| Compound | Symmetry | System | Theory | Remark | Result |
|---|---|---|---|---|---|
| amorphous indium zinc oxide with an atomic In:Zn ratio of 1:3 | - | O atom (bonded to 1 In and 3 Zn; 3.40 Å from the defect) at an O vacancy holding one H (charge -1; as H on metal; the missing O was bonded to 1 In and 3 Zn; nearest metals Zn at 1.9 Å, Zn at 2.1 Å, Zn at 2.1 Å, In at 2.2 Å and Zn at 3.1 Å) | r2SCAN | not checked against measurements; a learned potential made the glass; it may ionize in a larger cell; metals trap two of the electrons, and in HSE06 such forms are almost never as stable as charge +1; without the cell's charged background, about 0.2 eV higher per unit of positive charge; with the core hole its sign may differ | initial-state O 1s core-level binding energy shift relative to the O average in the defect-free film -0.04 eV; initial-state chemical shift of the O 1s XPS binding energy from the same atom's defect-free value 0.10 eV |
| gaseous SiF2(NH3) | - | name: amminedifluorosilicon | binary-encounter-Bethe (BEB) theory on G0W0 levels//ωB97X-D3(BJ) | this method missed its lab check | peak total electron-impact ionisation cross-section 8.54 Å² |
| P at a Mo site of the coincidence interface joining the (110) face of tetragonal MoSi<sub>2</sub> to the (0001) face of β-Si<sub>3</sub>N<sub>4</sub> | - | interfacial solute density of one atom per 0.53 nm², 3:1 surface cells in coincidence at 29.9°, Si<sub>3</sub>N<sub>4</sub> side strained by 3.1% and 2.8% | RPBE | the same calculation in r2SCAN missed its lab check; an idealized interface, with no sites tried inside the Si3N4; the fracture surfaces are metastable; holds only for this coverage, as the guest rebuilds the face; includes a transfer of charge that parted faces wouldn't have | Rice-Wang change in cleavage work per impurity atom (negative when embrittling), impurity left on the Si<sub>3</sub>N<sub>4</sub> side of the cleaved interface 0.05 eV |
| RhCl(CO)<sub>2</sub>* → RhCl(CO)* + CO* on Al/Rh-terminated RhAl(110) with 15.8 Rh/nm² preadsorbed | - | 1.01 nm² surface supercell | r2SCAN+rVV10//rev-vdW-DF2 | the same calculation in rev-vdW-DF2 missed its lab check on clean surfaces' barriers; the surface itself rearranges | E<sub>TS</sub> − E<sub>IS</sub>, with the adsorbed reactant as initial state 0.22 eV; transition-state level on the energy profile, with the gas-phase reactant as zero -4.32 eV |
| hydroxylated monoclinic HfO2(001), with 7.6 bridging OH per nm² | - | surface Hf atom (bonded to 8 O; 4.2 Å below the adsorbate-free surface's top heavy atom) beside reacted F2 (split into 2 × F (on Hf)), coverage 0.95 per nm² | HSE06 ΔSCF on r2SCAN+rVV10 geometries | its lab check passed, but had no case like this; its calibration, in a metal, may not carry over; other products may be lower; less sure for a transition metal in a compound | E<sub>B</sub>(Hf 4f7/2) (adsorbate-free surface E<sub>vac</sub> = 0, calibrated to one experimental line) 21.65 eV |
| In-Ga-Zn oxide (amorphous, 4:1:1 metal atomic ratio) | - | O atom (bonded to 2 Ga and 1 Zn; 2.48 Å from the defect) at an O vacancy with one H 4.2 Å away (charge -1; as H on metal; the missing O was bonded to 1 In and 2 Ga; the metals nearest to the vacant site are Zn at 1.7 Å, In at 1.8 Å, In at 2.3 Å, In at 2.4 Å and Ga at 3.5 Å) | r2SCAN | not checked against measurements; a learned potential made the glass; metals trap two of the electrons, and in HSE06 such forms are almost never as stable as charge +1; without the cell's charged background, about 0.2 eV higher per unit of positive charge; with the core hole its sign may differ | initial-state O 1s core-level binding energy shift relative to the O average in the defect-free film 0.14 eV; initial-state chemical shift of the O 1s XPS binding energy from the same atom's defect-free value -0.14 eV |
| Ga atom inserted into amorphous LaAlO<sub>3</sub> | - | charge state 0, averaged over the lowest-energy site in each cell | r2SCAN | not checked against measurements; a learned potential made the glass; charge or spin leaves the guest in some cells | E<sub>sol</sub> (ref. bulk Ga) 2.13 eV; E<sub>sol</sub> vs. isolated Ga atom -0.70 eV |
| an O vacancy near the interface of nitrided SiO2 on the polar faces of 4H-SiC | - | 2.0 Å into the amorphous SiO2 from interface 1, the Si face, (0001), of 4H-SiC against nitrided SiO2, at a site bonded to 2 Si | TASK | one site in one model; the carrier is trapped on other atoms nearby; its rebonding leaves an atom further out short of a bond; the same calculation in HSE06 missed its lab check | disproportionation energy U_eff for 2 D^q → D^(q+1) + D^(q−1), q = +1 1.01 eV |
| baddeleyite (zirconia) | - | niobium on the zirconium site adjacent to germanium on the zirconium site, charge +1, atom: Nb with 7 O at 1.92 to 2.32 Å, part of the defect | PBEsol ΔSCF on r2SCAN geometries | such values missed their lab check, which had only other elements | Nb 3d core-level binding energy shift relative to substitutional Nb on the Zr site in charge state +1 -0.22 eV |
| clean TiN(100) slab | - | O atom (bonded to C and Si, and to Ti of the surface; O-C 1.41 Å, O-Si 1.83 Å, O-surface Ti 2.07 Å; one of 2 alike) of intact adsorbed Si(nPr)(OMe)3, adsorbate coverage of 0.56 per nm² | r2SCAN ΔSCF on r2SCAN+rVV10 geometries | not checked against measurements; the hole is probably overscreened in this small cell | core-level O 1s binding-energy shift (relative to O bonded to C and Si in gaseous Si(nPr)(OMe)3, after adding the adsorbate-free surface's work function) -2.33 eV; final-state (screening) part of the O 1s shift (relative to O bonded to C and Si in gaseous Si(nPr)(OMe)3, after adding the adsorbate-free surface's work function) -2.38 eV |
| reaction Hf(N(CH3)2)3(Cp)* → Hf(cyclo[CCHCHCHCH])(N(CH3)2)3* + H* on Si-terminated HfSi(210) (axes b < c < a) | - | - | harmonic transition-state theory on rev-vdW-DF2 | this method missed its lab check on barriers; an adsorbate's ring lies on the surface, and has nearly left its metal | log10 of the reverse rate constant in s⁻¹ at 300 °C, per site at unit coverages -3.1 |
| NiAl | Pm-3m | in tension along [210], other stresses relaxed | r2SCAN | past the first instability in r2SCAN | effective elastic modulus of the slowest sound wave at tensile strain ε = 30% 2.1 GPa; effective elastic modulus of the slowest sound wave at tensile strain ε = 35% -14.1 GPa |
| bare (110)-oriented surface of rutile-structured TiO<sub>2</sub> | - | Cl atom (in Cl3Si; bonded to Si, and to Ti of the surface; Cl-Si 2.11 Å, Cl-surface Ti 2.67 Å) of the adsorbed product of the step Si2Cl6 → SiCl3* + SiCl3* (SiCl3 = trichlorosilyl), adsorbate coverage of 0.87 per nm² | PBEsol ΔSCF on r2SCAN+rVV10 geometries | not checked against measurements; the product may have lower forms | ΔBE(Cl 2p3/2) vs. Cl bonded to Si in Si<sub>2</sub>Cl<sub>6</sub>(g) -0.90 eV |
| Ni<sub>2</sub>Al<sub>3</sub> | No. 164 | unsupported Ø 0.46 nm nanowire with [2-1-10] axial orientation, made, 5 atoms per unit cell, composition Al<sub>3</sub>Ni<sub>2</sub>, T = 300 K, transport along the wire axis | r2SCAN | not checked against measurements | ballistic conductance G with a rigid -0.2 eV shift of the Fermi level 2.97 G₀; ballistic conductance G with a rigid -0.1 eV shift of the Fermi level 2.99 G₀; ballistic conductance G with a rigid +0.1 eV shift of the Fermi level 3.00 G₀; ballistic conductance G with a rigid +0.2 eV shift of the Fermi level 3.18 G₀ |
| Ni adatom on freestanding monolayer 2H-WS<sub>2</sub> under 4% biaxial tensile strain | - | - | HSE06 | a hybrid suits the metal reservoir poorly; not checked against measurements | formation energy of the neutral defect relative to bulk fcc Ni 1.57 eV |
| zirconium silicate | No. 141 | magnesium at an interstitial site, using elemental reference phases for the atomic chemical potentials | r2SCAN with HSE06 band edges | a lower state may be missing; not checked against measurements | formation energy (E<sub>F</sub> = E<sub>g</sub>/2) -0.51 eV; defect charge state q (E<sub>F</sub> at midgap) 2 e |
| amorphous In-Ga oxide (In:Ga = 3:1) | - | In atom (bonded to 6 O; 3.60 Å from the defect) at an O vacancy with one H 2.6 Å away (charge -1; as H on metal; the missing O was bonded to 3 In; the metals nearest to the vacant site are In at 1.6 Å, In at 2.2 Å, In at 2.5 Å, In at 2.8 Å and Ga at 3.0 Å) | r2SCAN | such values missed their lab check, which had only other elements; a learned potential made the glass; it may ionize in a larger cell; metals trap two of the electrons, and in HSE06 such forms are almost never as stable as charge +1 | indium-115 quadrupolar coupling C_Q -177 MHz; quadrupole asymmetry parameter η 0.69 |
| hydroxylated α-Al<sub>2</sub>O<sub>3</sub>(0001) termination with 15.3 μ-OH/nm² | - | C atom (in C2H5Ga; bonded to 2 H, C and Ga) of the adsorbed product of the step O-H* + O-GaEt2* → (O)2GaEt* + C2H6 (earlier: GaEt3 binds at O-H and loses Et as C2H6), adsorbate coverage of 0.73 per nm² | r2SCAN ΔSCF on r2SCAN+rVV10 geometries | its lab check passed, but had no case like this; the product may have lower forms | E<sub>B</sub>(C 1s) (adsorbate-free surface E<sub>vac</sub> = 0, calibrated to one experimental line) 288.38 eV |
| transition state for the gas-phase protolysis reaction Si(CH<sub>3</sub>)<sub>3</sub>(OH) + H<sub>2</sub>O → Si(CH<sub>3</sub>)<sub>2</sub>(OH)<sub>2</sub> + CH<sub>4</sub> | - | on the singlet potential energy surface | ωB97X-D3(BJ) | - | imaginary-mode wavenumber (magnitude) 1315 cm⁻¹; length of the additional Si-H bond between the two reactants 1.85 Å; Mayer bond order of the additional Si–H bond between the two reactants 0.14; net Hirshfeld charge on the first reactant moiety -0.02 e |
| gas-phase formation of Nb(CH<sub>3</sub>CH<sub>2</sub>O)Cl<sub>4</sub> and HCl from NbCl<sub>5</sub> and CH<sub>3</sub>CH<sub>2</sub>OH by protonolysis | - | - | PBE0-D3(BJ)//ωB97X-D3(BJ) | the same calculation in ωB97M-V missed its lab check on activation energies | enthalpic barrier at 298 K from infinitely separated reactants along the singlet reaction path -11.8 kJ mol⁻¹ |
| titanium carbide | No. 225 | gallium on the carbon site, element-rich limits at μ<sub>i</sub> = μ<sub>i</sub>(pure element) or where a vacancy formation energy reaches zero, other compounds neglected | r2SCAN | not checked against measurements | solution energy of Ga under Ti-rich conditions, relative to bulk Ga 3.07 eV; solution energy of Ga under C-rich conditions, relative to bulk Ga 3.87 eV |
| amorphous In-Ga oxide (In:Ga = 1:5) | - | Ga atom (with a share of the trapped electrons; neighbours O at 1.95, 1.97 and 2.00 Å; H at 1.77 Å; nearest metal Ga at 2.52 Å; 1.34 Å from the defect) at an O vacancy holding one H (charge -1; as H on metal; the missing O was bonded to 1 In and 2 Ga; nearest metals Ga at 1.3 Å, Ga at 2.0 Å, In at 2.2 Å, Ga at 3.5 Å and Ga at 3.6 Å) | LAK ΔSCF on r2SCAN geometries | not checked against measurements; a learned potential made the glass; metals trap two of the electrons, and in HSE06 such forms are almost never as stable as charge +1; without the cell's charged background, about 0.2 eV higher per unit of positive charge | Ga 2p core-level binding energy shift relative to the Ga average in the defect-free film -0.80 eV |
| hexagonal La2O3 | P-3m1 | Zr on La's site next to a vacancy of La, charge -2 | r2SCAN | such values missed their lab check | O 1s BE shift vs. defect-free bulk in the initial-state approximation (single atom 4.7 Å from the defect centre, higher-valued of 2 environments at this distance) -0.28 eV |
| 4H-SiC | P63mc | B on Si's site next to Be on Si's site, in its lowest form at each charge | HSE06 | not checked against measurements | change in defect formation energy at -1.5% volumetric strain under hydrostatic deformation, charge state -1, Fermi level at the VBM -132 meV; change in defect formation energy at +1.5% volumetric strain under hydrostatic deformation, charge state -1, Fermi level at the VBM 120 meV; E<sub>form</sub>(ε<sub>biax</sub> = -2%) − E<sub>form</sub>(ε<sub>biax</sub> = 0), (001) plane, q = -1, E<sub>F</sub> = E<sub>V</sub> -497 meV; E<sub>form</sub>(ε<sub>biax</sub> = +2%) − E<sub>form</sub>(ε<sub>biax</sub> = 0), (001) plane, q = -1, E<sub>F</sub> = E<sub>V</sub> 174 meV; change in defect formation energy at -1% strain under uniaxial stress along [100] for charge state -1, most favorable orientation, Fermi level at the VBM -183 meV; change in defect formation energy at +1% strain under uniaxial stress along [100] for charge state -1, most favorable orientation, Fermi level at the VBM -18 meV |
| amorphous In-Zn oxide (In:Zn = 1:2) | - | Zn atom (with a share of the trapped electrons; neighbours O at 1.98, 2.03 and 2.04 Å; nearest metal Zn at 2.35 Å; 2.24 Å from the defect) at interstitial H (charge -1; as a hydroxyl; nearest metals Zn at 2.2 Å, In at 2.5 Å, Zn at 2.5 Å, Zn at 2.6 Å and Zn at 2.7 Å) | r2SCAN ΔSCF | not checked against measurements; a learned potential made the glass; it may ionize in a larger cell; metals trap two of the electrons, and in HSE06 such forms are almost never as stable as charge +1; includes a lasting rearrangement of the glass; without the cell's charged background, about 0.2 eV higher per unit of positive charge | Zn 2p core-level binding energy shift relative to the Zn average in the defect-free film -0.20 eV |
| β-gallium oxide | - | gallium vacancy adjacent to hafnium on the gallium site, on Ga bonded to 4 O at 1.84 Å on average and Ga bonded to 4 O at 1.84 Å on average, magnetization 1 μB per cell at charge -1 and 0 μB per cell at charge -2, not the lowest-energy form at charge -1 | DD-r2SCAN | it has rearranged away from the named sites; one charge is never the lowest (negative U) | mass-weighted atomic displacement between the relaxed -1 and -2 charge states 2.71 amu^½ Å; maximum atomic displacement between charge states -1 and -2 0.15 Å |
| amorphous In-Zn oxide (In:Zn = 2:1) | - | hydroxyl's O at interstitial H (charge +1) | HSE06 ΔSCF on r2SCAN geometries | a learned potential made the glass; some sites aren't minima in HSE06; some sites include a lasting rearrangement of the glass | 1-sigma scatter of the oxygen 1s core-electron binding energy shift (ΔCEBE) across 32 sites 0.34 eV |
| IrCl/IrSi(011) (b < a < c setting, Si-terminated) with 2.5 Cl/nm² preadsorbed | - | 1.57 nm² surface supercell | optB88-vdW//rev-vdW-DF2 | the same calculation in rev-vdW-DF2 missed its lab check on clean surfaces | energy of formation from Ir(s), HCl(g) and H<sub>2</sub>(g) -0.39 eV; change in adsorption energy relative to the clean surface (positive = weaker binding) -0.05 eV |
| low-cristobalite SiO<sub>2</sub>(101) (single-silanol coverage: 4.9 nm⁻²) | - | band of the C-H stretch of CH3 bonded to N (mixed with the antisymmetric C-H stretch of CH3 bonded to N; the higher in wavenumber of 2 such; one mode per cell) at the reacting site after the step La-O-H* + Hf(NMe2)4 → La-O-Hf(NMe2)3* + HNMe2 (earlier: LaCp3 binds at O-H and loses Cp as CpH, then H2O replaces the grafted group's Cp with OH, releasing CpH (twice)), 1.6 nm² supercell | PBEsol | another conformer than in r2SCAN+rVV10; other bonds also changed, which the equation doesn't show; the product may have lower forms | average bond length for the stretching mode 1.111 Å |
| amorphous In-Ga-Zn oxide (In:Ga:Zn = 10:1:1) | - | O atom (bonded to 4 In; to 3 In without the defect; 2.74 Å from the defect) at an O vacancy with one H 2.5 Å away (charge -1; as H on metal; the missing O was bonded to 2 In and 1 Ga; the metals nearest to the vacant site are In at 1.4 Å, Ga at 1.6 Å, In at 2.2 Å, In at 3.2 Å and In at 3.5 Å) | HSE06 on r2SCAN geometries | such values missed their lab check; a learned potential made the glass; metals trap two of the electrons, and in HSE06 such forms are almost never as stable as charge +1 | ¹⁷O quadrupole coupling C_Q (eQV_zz/h) 1.85 MHz |
| adsorbed NiCl<sub>2</sub> on the silicon-terminated (111) surface of NiSi<sub>2</sub> already bearing 5.2 CH<sub>3</sub> per square nanometer | - | 1.15 nm² surface supercell | rev-vdW-DF2 | an adsorbed state may be short-lived; it may split as it lands | d(Ni_ads–Si_surf), shortest 2.25 Å; shortest Ni(adsorbate)–Ni(surface) bond length 2.37 Å; d(Cl_ads–Si_surf), shortest 2.36 Å; r<sub>max</sub>(Ni–Cl), adsorbate-internal bonds 2.30 Å |
| Si(100)-(2×1) slab fully I-capped at the dimers, one I per dimer atom | - | etch step (*Si)2(*SiI)SiI + Cl(g) → (*Si)2SiICl + *SiI• (Cl• breaking the Si-Si dimer bond), surface unit cell of 1.18 nm² | HSE06-D3(BJ)//r2SCAN+rVV10 | not checked against measurements; includes the strain of a crowded layer; without the halogen atom's spin-orbit coupling | initial-state adsorption energy E<sub>ads</sub> (negative values indicate binding) -0.83 eV |